HSE06 at r2SCAN's lattice gives an O vacancy defect adjacent to H in an interstitial position (v$_\text{O}$–H$_\text{i}$) in hexagonal germanium oxide (charge +1, C1 symmetry) a hydrogen–oxygen bond distance in the defect center of 0.990 Å and a H...O separation between the hydrogen of the defect and the closest acceptor it points towards of 1.886 Å.
LDA predicts that an antiparallel bilayer of CdI2-type ZnBr2 on ZrSe2 in AbC AcB stacking (sites lettered from the bottom, anions in capitals, strained to a common lattice) (remark: not checked against measurements) has a valence-band maximum (VBM) vs. vacuum above the slab of -5.421 eV and a conduction-band minimum (CBM) measured from the upper-surface vacuum level of -5.254 eV.